Sc8RhGa2 (C2/m) was studied in DFT-r2SCAN, where its magnetization M equals 0.00 μ_B/atom.
PtNi3 (Pmm2, #25) was studied in DFT-r2SCAN, where its magnetization M equals 0.68 μ_B/atom. In experiments on Ni0.75Pt0.25 (alloy), the saturation moment per atom is 0.44 μB.
FeSr2SbO6 (Fm-3m, #225) was studied in r2SCAN+U, where its magnetization M equals 0.00 μ_B/atom.
V2W5Cr (Pbam) was studied in DFT-r2SCAN, where its magnetization M equals 0.00 μ_B/atom.
Within DFT-r2SCAN, TiNiIr2 (P4/mmm) is found to have a magnetization M of 0.00 μ_B/atom.
Cs3BaCe2S6 (C2/m) was studied in r2SCAN+rVV10, where its magnetization M equals 0.08 μ_B/atom.
U2PaLi3S6 (C2/m, #12) was studied in DFT-r2SCAN, where its magnetization M equals 0.00 μ_B/atom.
Ti4CoTe4 (Ibam, #72) was studied in r2SCAN+rVV10, where its magnetization M equals 0.10 μ_B/atom.
Within DFT-r2SCAN, Pd6FeY (P4/mmm, #123) is found to have a magnetization M of 0.55 μ_B/atom.
CuAgF3 (P63/mmc, #194) was studied in r2SCAN+U, where its magnetization M equals 0.00 μ_B/atom.
Within DFT-r2SCAN, IrRhLi4O6 (C2, #5) is found to have a magnetization M of 0.00 μ_B/atom.
Within DFT-r2SCAN, TiCoZnAl (F-43m) is found to have a magnetization M of 0.00 μ_B/atom.
Within DFT-r2SCAN, La2Y3Co (P-1) is found to have a magnetization M of 0.00 μ_B/atom.
PaLi2Se3 (Immm, #71) was studied in r2SCAN+rVV10, where its magnetization M equals 0.00 μ_B/atom.
Within r2SCAN+U, NiMg2Tl3F9 (P-3m1, #164) is found to have a magnetization M of 0.00 μ_B/atom.
Within DFT-r2SCAN, RuCo6Mn5 (Cmmm, #65) is found to have a magnetization M of 2.10 μ_B/atom.